Calculated properties

We ran rev-vdW-DF2 on SiBr2(ads) on the mixed Sc–Si termination of ScSi(010) (unit cell edges c < a < b) and found that its minimum bond length from adsorbed-species bromine to surface scandium is 2.88 angstrom, its shortest bond from adsorbate Si to surface Si is 2.38 angstrom, its minimum bond length from adsorbed-species silicon to surface scandium is 3.13 angstrom and its longest Br–Si bond in the adsorbed species is 2.74 angstrom.